First-principles data

Calculations on H₆MnNa₂V in Fm3̄m with r2SCAN yield a D_calc of 2.54 g/cc, an energy relative to the most stable decomposition products of 22 meV/atom and a cohesive energy (E_coh) of 2.62 eV atom⁻¹.
Calculations on Mn2VTe5 in Pbca with r²SCAN+rVV10 (remark: the magnetic order is undecided) yield a maximum local magnetic moment of 4.39 μ_B, a μ_0M_s of 0.00 T and an energy of the lowest non-ferromagnetic order relative to the ferromagnetic state of -75 meV per magnetic atom.
Calculations on OSeZn₂ in P2₁ with r²SCAN+rVV10 yield an E_f of -1.2 eV atom⁻¹.
With r²SCAN+U, we obtain for AlBO₅V in Cmc2₁ a volume per atom of 9 Å³/atom.
Calculations on IrPSi in Pmn2₁ with HSE06 yield a theoretical minimum direct band gap of 1.15 eV and a theoretical fundamental gap including spin–orbit effects of 0.43 eV.
With r²SCAN+rVV10, we obtain for AgCu₂S₄Sb in I4̄2m a G-modulus of 20 GPa and an elastic modulus (E) of 56 GPa.
With r²SCAN+U, we obtain for CrVO4-type O₄PTi a G-modulus of 66 GPa and an elastic modulus (E) of 165 GPa.
Calculations on BiAuSc2O6 in Ibca with r²SCAN+rVV10 yield an E_f of -2.3 eV atom⁻¹.
Calculations on FeO₄RbSi in P6₃ with r²SCAN+U yield a volume per atom of 16 Å³/atom.
Calculations on Ir₃P₂Pt₂ in I4₁/amd with r²SCAN+rVV10 yield an E_f of -0.4 eV atom⁻¹.
With r2SCAN, we obtain for Mn3Ni24Ge4Sb in Pm-3m a net magnetic moment μ of 0.6 Bohr magnetons per atom.
Calculations on Na2Mg3Pb2 in Ibam with r2SCAN yield an E_f of -0.2 eV atom⁻¹.
With r2SCAN, we obtain for BIn₄ in P2/m a D_calc of 6.79 g/cc, a cohesive energy (E_coh) of 3.10 eV atom⁻¹ and an electronic density of states at the Fermi level N(EF) of 0.36 per eV per atom.
Calculations on Mn₄O₁₀Si in P4₂/m with r²SCAN+U yield a net magnetic moment μ of 0.0 Bohr magnetons per atom.
With r²SCAN+rVV10, we obtain for As₃AuSiSn₂ in R3m a net magnetic moment μ of 0.0 Bohr magnetons per atom.
Calculations on LiMnF3 in R3c with r²SCAN+U yield a spontaneous weak-ferromagnetic magnetisation μ_0M of 3.5 mT.